Calculated properties

Crystal, System, Functional, Remark, Result
amorphous GaZnO_x (Ga/Zn = 1/2), "O atom (bonded to 1 Ga and 2 Zn at 1.81 to 1.92 Å), defect-free, melt-quenched sample 2", HSE06 on r2SCAN geometries, such values missed their lab check; a learned potential made the glass, ¹⁷O quadrupolar coupling constant C_Q 5.35 MHz
"InGaZnO4 (amorphous, quench rate = 3 K/ps)", "O atom (bonded to 1 In, 1 Ga and 1 Zn at 1.80 to 2.06 Å), defect-free, melt-quenched sample 2", DFT (r2SCAN), such values missed their lab check; a learned potential made the glass, ¹⁷O quadrupolar coupling constant C_Q 4.02 MHz; asymmetry parameter η of the electric field gradient tensor 0.40
amorphous indium gallium zinc oxide with an atomic ratio of In:Ga:Zn = 2:3:1, "O atom (bonded to 1 In and 2 Ga; 2.67 Å from the defect) at an O vacancy holding one H (charge +1; as H on metal; the missing O was bonded to 1 In and 2 Ga; nearest metals Ga at 1.7 Å, In at 2.0 Å, Ga at 2.8 Å, Ga at 2.9 Å and Ga at 3.3 Å)", DFT (r2SCAN), "such values missed their lab check; a learned potential made the glass; the sign means little, as η is near 1", ¹⁷O quadrupolar coupling constant C_Q 4.44 MHz; asymmetry parameter η of the electric field gradient tensor 0.91
amorphous InZnO_x (In/Zn = 1/1), "O atom (bonded to 3 In and 1 Zn; 3.80 Å from the defect) at interstitial H (charge +1; as a hydroxyl; nearest metals In at 2.3 Å, Zn at 2.5 Å, In at 2.6 Å, In at 2.6 Å and In at 2.9 Å)", LAK on r2SCAN geometries, such values missed their lab check; a learned potential made the glass, ¹⁷O quadrupolar coupling constant C_Q 2.28 MHz
amorphous In-Ga oxide (In:Ga = 3:1), "O atom (of a hydroxyl; neighbours In at 2.14 Å (which has 6 O), In at 2.31 Å (6 O); H at 0.968 Å; 0.97 Å from the defect) at interstitial H (charge -1; as a hydroxyl; nearest metals In at 2.6 Å, Ga at 2.8 Å, Ga at 2.8 Å, In at 2.9 Å and Ga at 3.0 Å)", LAK on r2SCAN geometries, "such values missed their lab check; a learned potential made the glass; it may ionize in a larger cell; metals trap two of the electrons, and in HSE06 such forms are almost never as stable as charge +1", ¹⁷O quadrupolar coupling constant C_Q -7.72 MHz; asymmetry parameter η of the electric field gradient tensor 0.29
amorphous Ga-Zn oxide (Ga:Zn = 5:1), "O atom (bonded to 3 Ga at 1.84 to 1.90 Å), defect-free, quenched sample 2", DFT (r2SCAN), such values missed their lab check; a learned potential made the glass, ¹⁷O quadrupolar coupling constant C_Q 4.43 MHz; asymmetry parameter η of the electric field gradient tensor 0.51
non-crystalline Ga2O3, "O atom (bonded to 3 Ga; 2.89 Å from the defect) at an O vacancy holding one H (charge -1; as H on metal; the missing O was bonded to 3 Ga; nearest metals Ga at 1.5 Å, Ga at 1.7 Å, Ga at 2.2 Å, Ga at 2.9 Å and Ga at 3.4 Å)", DFT (r2SCAN), "such values missed their lab check; a learned potential made the glass; metals trap two of the electrons, and in HSE06 such forms are almost never as stable as charge +1; includes a lasting rearrangement of the glass", ¹⁷O quadrupolar coupling constant C_Q 4.83 MHz; asymmetry parameter η of the electric field gradient tensor 0.64
amorphous indium gallium zinc oxide with an atomic ratio of In:Ga:Zn = 4:2:3, "O atom (bonded to 2 In, 1 Ga and 1 Zn; 3.20 Å from the defect) at an O vacancy holding one H (charge +1; as H on metal; the missing O was bonded to 1 In, 1 Ga and 1 Zn; nearest metals Ga at 1.9 Å, Zn at 2.3 Å, In at 2.6 Å, Zn at 3.0 Å and In at 3.5 Å)", HSE06 on r2SCAN geometries, "such values missed their lab check; a learned potential made the glass; the sign means little, as η is near 1", ¹⁷O quadrupolar coupling constant C_Q 3.17 MHz
amorphous indium gallium zinc oxide with an atomic ratio of In:Ga:Zn = 1:3:2, "O atom (bonded to 2 Ga and 1 Zn; 3.95 Å from the defect) at an O vacancy holding one H (charge -1; as H on metal; the missing O was bonded to 3 Ga; nearest metals Ga at 1.4 Å, In at 2.1 Å, Zn at 2.4 Å, Ga at 3.3 Å and Ga at 3.4 Å)", HSE06 on r2SCAN geometries, "such values missed their lab check; a learned potential made the glass; metals trap two of the electrons, and in HSE06 such forms are almost never as stable as charge +1", ¹⁷O quadrupolar coupling constant C_Q 4.97 MHz
amorphous indium gallium zinc oxide with an atomic ratio of In:Ga:Zn = 2:1:1, "O atom (bonded to 2 In, 1 Ga and 1 Zn; 2.71 Å from the defect) at an O vacancy (charge +2; the missing O was bonded to 3 In; nearest metals In at 2.2 Å, In at 2.5 Å, Ga at 2.7 Å, Zn at 2.7 Å and Zn at 2.8 Å)", LAK on r2SCAN geometries, such values missed their lab check; a learned potential made the glass; includes a lasting rearrangement of the glass, ¹⁷O quadrupolar coupling constant C_Q 2.07 MHz
amorphous InGaO_x (In/Ga = 1/2), "O atom (bonded to 1 In and 2 Ga; 1.74 Å from the defect) at interstitial H (charge -1; as a hydroxyl; nearest metals Ga at 2.3 Å, Ga at 2.6 Å, Ga at 2.7 Å, In at 2.8 Å and Ga at 3.1 Å)", LAK on r2SCAN geometries, "such values missed their lab check; a learned potential made the glass; metals trap two of the electrons, and in HSE06 such forms are almost never as stable as charge +1; includes a lasting rearrangement of the glass", ¹⁷O quadrupolar coupling constant C_Q 4.10 MHz
amorphous indium gallium zinc oxide with an atomic ratio of In:Ga:Zn = 1:1:2, "O atom (bonded to 1 Ga and 2 Zn; 3.32 Å from the defect) at an O vacancy (charge 0; the missing O was bonded to 2 In and 2 Zn; nearest metals Zn at 1.7 Å, In at 1.7 Å, In at 2.3 Å, Zn at 3.0 Å and Ga at 3.5 Å)", HSE06 on r2SCAN geometries, such values missed their lab check; a learned potential made the glass; the structure isn't a minimum in HSE06, ¹⁷O quadrupolar coupling constant C_Q 3.18 MHz
amorphous In-Ga-Zn oxide (In:Ga:Zn = 3:1:1), "O atom (bonded to 2 In, 1 Ga and 1 Zn; 2.50 Å from the defect) at an O vacancy holding one H (charge -1; as H on metal; the missing O was bonded to 2 In and 2 Zn; nearest metals Zn at 2.0 Å, In at 2.3 Å, In at 2.4 Å, Ga at 2.5 Å and Zn at 2.6 Å)", LAK on r2SCAN geometries, "such values missed their lab check; a learned potential made the glass; it may ionize in a larger cell; metals trap two of the electrons, and in HSE06 such forms are almost never as stable as charge +1; the sign means little, as η is near 1", ¹⁷O quadrupolar coupling constant C_Q -3.54 MHz
amorphous InZnO_x (In/Zn = 1/3), "O atom (bonded to 1 In and 3 Zn at 1.96 to 2.30 Å), defect-free, melt-quenched sample 3", LAK on r2SCAN geometries, such values missed their lab check; a learned potential made the glass, ¹⁷O quadrupolar coupling constant C_Q 1.53 MHz
amorphous indium gallium zinc oxide with an atomic ratio of In:Ga:Zn = 1:2:1, "O atom (bonded to 1 In and 3 Ga; 3.27 Å from the defect) at an O vacancy (charge +2; the missing O was bonded to 1 In and 2 Ga; nearest metals In at 1.8 Å, Ga at 1.9 Å, Ga at 2.2 Å, Ga at 3.5 Å and Zn at 3.7 Å)", HSE06 on r2SCAN geometries, "such values missed their lab check; a learned potential made the glass; includes a lasting rearrangement of the glass; the sign means little, as η is near 1", ¹⁷O quadrupolar coupling constant C_Q 2.75 MHz
amorphous InZnO_x (In/Zn = 1/5), "O atom (bonded to 4 Zn; 3.63 Å from the defect) at interstitial H (charge -1; as a hydroxyl; nearest metals Zn at 2.4 Å, Zn at 2.5 Å, Zn at 2.5 Å, Zn at 2.6 Å and Zn at 2.7 Å)", DFT (r2SCAN), "such values missed their lab check; a learned potential made the glass; metals trap two of the electrons, and in HSE06 such forms are almost never as stable as charge +1; includes a lasting rearrangement of the glass", ¹⁷O quadrupolar coupling constant C_Q 1.54 MHz; asymmetry parameter η of the electric field gradient tensor 0.84
amorphous GaZnO_x (Ga/Zn = 1/1), "O atom (bonded to 1 Ga and 3 Zn; 2.39 Å from the defect) at an O vacancy (charge +2; the missing O was bonded to 2 Ga and 1 Zn; nearest metals Ga at 1.9 Å, Ga at 2.0 Å, Zn at 2.2 Å, Zn at 3.1 Å and Ga at 3.2 Å)", DFT (r2SCAN), such values missed their lab check; a learned potential made the glass, ¹⁷O quadrupolar coupling constant C_Q -3.35 MHz; asymmetry parameter η of the electric field gradient tensor 0.69
amorphous In-Ga-Zn oxide (In:Ga:Zn = 1:1:4), "O atom (bonded to 2 In and 2 Zn; 3.08 Å from the defect) at an O vacancy holding one H (charge -1; as H on metal; the missing O was bonded to 1 In and 3 Zn; nearest metals Zn at 1.6 Å, Zn at 1.8 Å, In at 2.0 Å, Zn at 2.1 Å and Zn at 3.5 Å)", LAK on r2SCAN geometries, "such values missed their lab check; a learned potential made the glass; it may ionize in a larger cell; metals trap two of the electrons, and in HSE06 such forms are almost never as stable as charge +1", ¹⁷O quadrupolar coupling constant C_Q -1.88 MHz
amorphous indium gallium zinc oxide with an atomic ratio of In:Ga:Zn = 1:4:1, "O atom (bonded to 1 In and 2 Ga; 3.29 Å from the defect) at an O vacancy holding one H (charge -1; as H on metal; the missing O was bonded to 1 In and 2 Ga; nearest metals Ga at 1.7 Å, In at 1.8 Å, Ga at 2.3 Å, Ga at 3.2 Å and Ga at 3.3 Å)", HSE06 on r2SCAN geometries, "such values missed their lab check; a learned potential made the glass; metals trap two of the electrons, and in HSE06 such forms are almost never as stable as charge +1", ¹⁷O quadrupolar coupling constant C_Q 5.22 MHz
amorphous InZnO_x (In/Zn = 1/2), "O atom (bonded to 2 In and 2 Zn; 2.49 Å from the defect) at an O vacancy holding two H (charge 0; as two H on metals; the missing O was bonded to 4 In; nearest metals In at 2.3 Å, In at 2.6 Å, In at 2.6 Å, In at 2.8 Å and Zn at 3.0 Å)", DFT (r2SCAN), such values missed their lab check; a learned potential made the glass, ¹⁷O quadrupolar coupling constant C_Q 2.87 MHz; asymmetry parameter η of the electric field gradient tensor 0.09
amorphous indium gallium zinc oxide with an atomic ratio of In:Ga:Zn = 5:1:6, "O atom (bonded to 1 In and 3 Zn; 3.41 Å from the defect) at interstitial H (charge -1; as H on metal; nearest metals In at 1.8 Å, Zn at 2.2 Å, Zn at 2.5 Å, Zn at 3.2 Å and In at 3.3 Å)", LAK on r2SCAN geometries, such values missed their lab check; a learned potential made the glass; usually not the lowest form at this charge, ¹⁷O quadrupolar coupling constant C_Q 2.00 MHz
amorphous GaZnO_x (Ga/Zn = 2/1), "O atom (bonded to 3 Ga; 2.64 Å from the defect) at an O vacancy (charge 0; the missing O was bonded to 3 Ga; nearest metals Ga at 1.4 Å, Ga at 1.6 Å, Ga at 2.3 Å, Ga at 3.4 Å and Zn at 3.4 Å)", DFT (r2SCAN), such values missed their lab check; a learned potential made the glass, ¹⁷O quadrupolar coupling constant C_Q 5.06 MHz; asymmetry parameter η of the electric field gradient tensor 0.42